DFT (r2SCAN) predicts that germanium monotelluride (space group R3m, No. 160) (polar rhombohedral structure, in biaxial tension in (10-10), equal strains in the plane, free along its normal) (remark: past the first instability in r2SCAN) has a volumetric strain under a biaxial strain of 6% of 8.4 %, a volumetric strain under a biaxial strain of 8% of 11.1 %, a volumetric strain under a biaxial strain of 10% of 13.6 %, a volumetric strain under a biaxial strain of 12% of 16.0 %, a volumetric strain under a biaxial strain of 14% of 18.3 % and a volumetric strain under a biaxial strain of 16% of 20.6 %.

DFT (r2SCAN) predicts that aluminium phosphide (space group F4̄3m, No. 216) (in shear on (111) along [-1-12], other stresses relaxed) has a ΔV/V0 at shear strain γ = 21% of -1.0 % and a ΔV/V0 at shear strain γ = 24.5% of -1.3 %.

DFT (r2SCAN) gives an ordered alloy with B on 1 of 8 Ga sites in GaAs (space group F-43m) (neutral Ga7BAs8 cell of symmetry F-43m, in tension along [111], other stresses relaxed) (remark: the structure may change to another form before the highest stress) a volume change at 10% tensile strain of 7.4 %, a volume change at 12.5% tensile strain of 9.5 %, a volume change at 13.8% tensile strain of 10.6 %, a volume change at 15% tensile strain of 11.7 %, a volume change at 17.5% tensile strain of 14.0 % and a volume change at 20% tensile strain of 16.5 %.

DFT (r2SCAN) gives tungsten monocarbide (space group P6̄m2, No. 187) (WC-type structure, in shear on (10-11) along [-12-10], other stresses relaxed) a ΔV/V0 at shear strain γ = 19.7% of 2.3 %, a ΔV/V0 at shear strain γ = 21% of 2.6 %, a ΔV/V0 at shear strain γ = 22.8% of 3.3 % and a ΔV/V0 at shear strain γ = 24.5% of 3.9 %.

DFT (r2SCAN) predicts that an ordered alloy with Sb substituting for 1 of 16 W atoms in wolfram (space group Im3̄m, No. 229) (neutral W15Sb cell of symmetry Pm-3m, in tension along [100], other stresses relaxed) has a volume change at 1% tensile strain of 0.4 %, a volume change at 2.5% tensile strain of 0.9 %, a volume change at 5% tensile strain of 1.8 %, a volume change at 7.5% tensile strain of 2.7 %, a volume change at 10% tensile strain of 3.3 % and a volume change at 12.5% tensile strain of 3.9 %.

DFT (r2SCAN) predicts that InN (space group P63mc) (wurtzite structure, in shear on (10-10) along [-12-10], other stresses relaxed) has a ΔV/V0 at shear strain γ = 1.4% of 0.0 %, a ΔV/V0 at shear strain γ = 3.5% of -0.1 %, a ΔV/V0 at shear strain γ = 7% of -0.2 %, a ΔV/V0 at shear strain γ = 10.5% of -0.5 %, a ΔV/V0 at shear strain γ = 14% of -1.0 % and a ΔV/V0 at shear strain γ = 17.5% of -1.5 %.

DFT (r2SCAN) predicts that niobium mononitride (space group Fm3̄m, No. 225) (under a constant hydrostatic pressure of 8 GPa, in tension along [111], other stresses relaxed, stress and strain counted from the hydrostatic state) (remark: in r2SCAN the structure is unstable, or nearly so, even before it's strained) has a volume change at 1% tensile strain of 0.2 %, a volume change at 2.5% tensile strain of 0.4 %, a volume change at 5% tensile strain of 1.0 %, a volume change at 7.5% tensile strain of 1.5 %, a volume change at 10% tensile strain of 1.9 % and a volume change at 10.6% tensile strain of 2.0 %.

DFT (r2SCAN) predicts that Al3Sc (space group Pm-3m) (L12 structure, in shear on (001) along [110], other stresses relaxed) (remark: past the first instability in r2SCAN) has a ΔV/V0 at shear strain γ = 24.5% of 5.8 %, a ΔV/V0 at shear strain γ = 28% of 7.1 %, a ΔV/V0 at shear strain γ = 31.5% of 8.5 % and a ΔV/V0 at shear strain γ = 35% of 9.9 %.

DFT (r2SCAN) predicts that boron nitride (space group P6₃mc, No. 186) (wurtzite structure, in tension along [0001], other stresses relaxed) has a volume change at 1% tensile strain of 0.9 %, a volume change at 2.5% tensile strain of 2.2 %, a volume change at 5% tensile strain of 4.5 %, a volume change at 7.5% tensile strain of 6.7 %, a volume change at 8.8% tensile strain of 7.8 % and a volume change at 10% tensile strain of 8.9 %.

DFT (PBEsol) gives cobalt metal (space group Fm3̄m, No. 225) (in tension along [110], other stresses relaxed) (remark: past the first instability in PBEsol) a volume change at 6.2% tensile strain of 2.3 %, a volume change at 7.5% tensile strain of 2.6 %, a volume change at 8.6% tensile strain of 2.7 %, a volume change at 10% tensile strain of 2.9 % and a volume change at 12.5% tensile strain of 2.6 %.